1. Au2 Cu2 Pd1 Zn2 in C2/m, (001)-oriented surface, 12.5 Å thin film: optB88-vdW (remark: doubtful: it includes the strain energy of another functional's geometry) surface energy σ 1.58 J/m²